Formula	Space group	System	Method	Remark	Distance from the F atom to its nearest neighbour, La (charge -1) [Å]	Displacement of the F atom from the lattice site (charge -1) [Å]
hexagonal La₂O₃	#164	point defect F_{O}, at the 1a Wyckoff position with 6 La + 6 O neighbours, average distance 2.94 Å	DD-RSH-CAM	this charge state isn't settled	2.78	0.00